Task: estimate the r2SCAN+rVV10 result for Bi2MgF12 (P-1).
Answer: linear pressure coefficient of Eg -33.2 meV/GPa, theoretical dE_g/d ln V 0.90 eV, theoretical logarithmic volume derivative of the minimum direct bandgap 0.90 eV and bulk modulus B 27.0 GPa

Q: What does r2SCAN+U give for BaNi(CO₃)₂ (#166)?
A: The linear pressure coefficient of Eg is 43.8 meV/GPa, the theoretical dE_g/d ln V is -3.49 eV, the theoretical logarithmic volume derivative of the minimum direct bandgap is -3.88 eV, the slope of ln(magnetic moment) vs. ln(volume) is 0.01 and the bulk modulus B is 79.7 GPa.

Task: estimate the r²SCAN result for Cs₂NaRuF₆ (#225).
Answer: Vzz at the Cs nucleus 1.72 ×10²¹ V/m², quadrupole asymmetry parameter for cesium 0.00, absolute value of the nuclear quadrupole coupling constant of cesium 0.142 MHz, Cs NQR frequency ν_NQR (highest line) 0.031 MHz, Vzz at the Na nucleus -0.27 ×10²¹ V/m² and quadrupole asymmetry parameter for sodium 0.00

Q: What does r²SCAN give for Ca₈Mg₂Ni (#12)?
A: The maximum ρλ over the transport axes is 23.4 ×10⁻¹⁶ Ω m² and the spin polarization of the current is 2 %.